First-principles data

* α-quartz SiO2(0001) slab at a geminal hydroxyl coverage of 9.7 OH/nm², etch step (*O)SiF3 + HF(g) + MeOH(g) → *OH + CH3OH(g) + SiF4(g) (HF breaking the last Si-O back bond, with MeOH as the proton's relay; once the site has reacted with 1 HF), supercell cross-section 1.44 nm²: transition-state theory on HSE06-D3(BJ)//r2SCAN+rVV10 with a ωB97M-V cluster correction (remark: r2SCAN+rVV10 missed its lab check on barriers) log10 of the elementary-step rate constant in s⁻¹ from the adsorbed state at T = 25 °C -10.4, log10 of the elementary-step rate constant in s⁻¹ from the adsorbed state at T = 250 °C -1.8, log10 of the elementary-step rate constant in s⁻¹ from the adsorbed state at T = 600 °C 2.8